Calculated properties

DFT-r2SCAN gives tetragonal PbSnTe$_{2}$ (P4/mmm) a formation energy E$_{f}$ of the most favorable swap defect between two different elements of -0.03 eV.